Simulation summary

r2SCAN gives NiRhBe2 [Fm-3m, No. 225] a magnetic moment per atom of 0.0 μB per atom.
r2SCAN predicts that VCo4Ga3 [I4/mmm, No. 139] has a width of the spectral range with hyperbolic behavior of 0.22 eV, a C* value in CIELAB colour space of 4, a CIE L* of 77.8, an a* (+ red, − green) of 1, a CIELAB yellow-blue coordinate b* of -4 and a lowest principal plasma energy of 1.26 eV.
PBEsol predicts that the (0001) surface of Li2SrZn2Si2 [R-3m] has a WF of 2.9 eV.
r2SCAN+rVV10 predicts that TlAgCd2Se4(11-2) [Cm, No. 8] has a specific surface energy of 0.5 J m-2.
r2SCAN, from the optical spectrum gives C36 MgNi2 a Drude plasma frequency of 3.48 eV.
r2SCAN+rVV10 predicts that In2GeTe [I-42d] has a r2SCAN phonon thermal conductivity in the a direction at 300 K from Boltzmann transport theory of 5.63 W/mK, a lattice thermal cond. κ_latt ∥ b (T = 300 K, r2SCAN, Boltzmann eq.) of 5.63 W/mK, a κph ∥ c (300 K, BTE, r2SCAN) of 4.90 W/mK, a thermal-conductivity-weighted median phonon mean free path at 300 K from r2SCAN BTE calculations of 96.4 nm, a mean κ_lat at 300 K with no phonon–isotope scattering (r2SCAN phonon BTE) of 5.45 W/mK and a r2SCAN BTE 4ph share of heat-carrying phonon scattering at T = 300 K of 22.6 %.
an optimally tuned hybrid (PBE-based) predicts that barium pyrovanadate (Ba2V2O7) [P-1, No. 2] has a SR exact-exchange weight from optimal tuning of 23.0 % and a spread of the Wannier function used for tuning of 1.07 Å².
the Bethe-Salpeter equation for an X-ray absorption spectrum (on r2SCAN's bands) predicts that K4BeP2 [R-3m, No. 166] has a BSE-calculated cross-section σ at the first peak of the beryllium K-edge NEXAFS spectrum of 9.90 Mb.